SnSe3 (space group P2_1/m, #11), (100) slab, 5.6 Å film
functional: r²SCAN
EA: 4.3 eV

TeSe2 (space group C2/m, #12), free-standing 2D crystal, 4 layers
functional: r2SCAN+rVV10
EA: 4.2 eV

Ta2WMoO11 (space group R3m, #160), free-standing 2D crystal, 1 layer
functional: LDA
remark: doubtful
EA: 6.4 eV

Cs4TlCl5 (space group I4, #79), (110) slab, 15.1 Å film
functional: PBEsol
EA: 0.8 eV